{"formula": "MgCdZn4O6", "sg": "P3", "case": "neutral V_{O} (next to 1 Cd, 1 Mg and 2 Zn), 36-site supercell", "xc": "HSE", "calculated largest energy gap near the Fermi level [eV]": 2.521, "calculated energy separation between the highest filled and lowest empty states [eV]": 2.521}
{"formula": "InAl7P2As6", "sg": "Pm", "xc": "r²SCAN+rVV10", "calculated largest energy gap near the Fermi level [eV]": 1.694, "calculated energy separation between the highest filled and lowest empty states [eV]": 1.694}
{"formula": "Mg2Cd4S3Se3", "sg": "P3m1", "xc": "TASK", "calculated largest energy gap near the Fermi level [eV]": 2.592, "calculated energy separation between the highest filled and lowest empty states [eV]": 2.592}
{"formula": "Ag2SiS3", "sg": "P2_1/c", "xc": "r²SCAN", "calculated largest energy gap near the Fermi level [eV]": 1.847, "calculated energy separation between the highest filled and lowest empty states [eV]": 1.847}